Simulation summary

CrLaAsO [#129] was studied in r²SCAN, where its imaginary part of the interband dielectric function at 0.5 eV equals 11, its imaginary part of the interband dielectric function at 0.75 eV equals 17, its imaginary part of the interband dielectric function at 1 eV equals 3.8, its imaginary part of the interband dielectric function at 1.25 eV equals 2.3, its imaginary part of the interband dielectric function at 1.5 eV equals 1.8 and its imaginary part of the interband dielectric function at 2 eV equals 4.9.
Within r²SCAN, Cu₂YCaSi₂ [#164] is found to have an imaginary part of the interband dielectric function at 0.5 eV of 24, an imaginary part of the interband dielectric function at 0.75 eV of 38, an imaginary part of the interband dielectric function at 1 eV of 46, an imaginary part of the interband dielectric function at 1.25 eV of 30, an imaginary part of the interband dielectric function at 1.5 eV of 19 and an imaginary part of the interband dielectric function at 2 eV of 12.
Within r²SCAN, AlCu₃Y₂ [#69] is found to have an imaginary part of the interband dielectric function at 3 eV of 5.8 and an imaginary part of the interband dielectric function at 5 eV of 6.6.
Ga₂Au₇Ag [#139] was studied in r²SCAN, where its imaginary part of the interband dielectric function at 3 eV equals 6.4 and its imaginary part of the interband dielectric function at 5 eV equals 4.2.
Within r²SCAN+rVV10, Au₃Sb₂Te₂ [#2] is found to have an imaginary part of the interband dielectric function at 0.5 eV of 38, an imaginary part of the interband dielectric function at 0.75 eV of 39, an imaginary part of the interband dielectric function at 1 eV of 36, an imaginary part of the interband dielectric function at 1.25 eV of 27, an imaginary part of the interband dielectric function at 1.5 eV of 24 and an imaginary part of the interband dielectric function at 2 eV of 17.
Within r²SCAN, Pd₂Y₂B₂CN [#99] is found to have an imaginary part of the interband dielectric function at 0.5 eV of 15, an imaginary part of the interband dielectric function at 0.75 eV of 11, an imaginary part of the interband dielectric function at 1 eV of 7.9, an imaginary part of the interband dielectric function at 1.25 eV of 6.0, an imaginary part of the interband dielectric function at 1.5 eV of 5.8 and an imaginary part of the interband dielectric function at 2 eV of 8.9.
Within r²SCAN+rVV10, MnCuTe₂ [#115] is found to have an imaginary part of the interband dielectric function at 0.5 eV of 11, an imaginary part of the interband dielectric function at 0.75 eV of 13, an imaginary part of the interband dielectric function at 1 eV of 3.9, an imaginary part of the interband dielectric function at 1.25 eV of 2.0, an imaginary part of the interband dielectric function at 1.5 eV of 1.1 and an imaginary part of the interband dielectric function at 2 eV of 1.3.
Within r²SCAN, La2MgIr3Ge4 [P-4m2] is found to have an imaginary part of the interband dielectric function at 0.5 eV of 52, an imaginary part of the interband dielectric function at 0.75 eV of 55, an imaginary part of the interband dielectric function at 1 eV of 36, an imaginary part of the interband dielectric function at 1.25 eV of 26, an imaginary part of the interband dielectric function at 1.5 eV of 18 and an imaginary part of the interband dielectric function at 2 eV of 11.
Fe₅VZr₄ [#123] was studied in r²SCAN, where its imaginary part of the interband dielectric function at 0.5 eV equals 70, its imaginary part of the interband dielectric function at 0.75 eV equals 56, its imaginary part of the interband dielectric function at 1 eV equals 44, its imaginary part of the interband dielectric function at 1.25 eV equals 35, its imaginary part of the interband dielectric function at 1.5 eV equals 27 and its imaginary part of the interband dielectric function at 2 eV equals 22.
Within r²SCAN, Co2IrGa3 [P4/mmm] is found to have an imaginary part of the interband dielectric function at 0.5 eV of 34, an imaginary part of the interband dielectric function at 0.75 eV of 31, an imaginary part of the interband dielectric function at 1 eV of 21, an imaginary part of the interband dielectric function at 1.25 eV of 18, an imaginary part of the interband dielectric function at 1.5 eV of 18 and an imaginary part of the interband dielectric function at 2 eV of 17.
Au₂Na₂Si [#15] was studied in r²SCAN, where its imaginary part of the interband dielectric function at 3 eV equals 6.8 and its imaginary part of the interband dielectric function at 5 eV equals 4.2.
Within r²SCAN, MnNiZn2 [Fm-3m] is found to have an imaginary part of the interband dielectric function at 0.5 eV of 9.5, an imaginary part of the interband dielectric function at 0.75 eV of 7.2, an imaginary part of the interband dielectric function at 1 eV of 8.5, an imaginary part of the interband dielectric function at 1.25 eV of 9.1, an imaginary part of the interband dielectric function at 1.5 eV of 10 and an imaginary part of the interband dielectric function at 2 eV of 11.